Computed values

| formula | symmetry | method | remark | result |
|---|---|---|---|---|
| Sn3Se3S2Te | Cm | HSE06+D3(BJ) | - | calculated smallest direct gap 1.454 eV |
| Bi2CuLiSe4 | P2/m | GW (G0W0@r2SCAN) | - | calculated band gap 0.16 eV |
| MoZrTi2S8 | P2/m | r2SCAN+rVV10 | doubtful | lowest optical phonon at the zone centre (negative if imaginary) 34.19 cm⁻¹ |
| Rh4ZrHf5 | P4/mmm | PET-OMat-S (machine-learned potential) | - | volume 18.4 Å³/atom |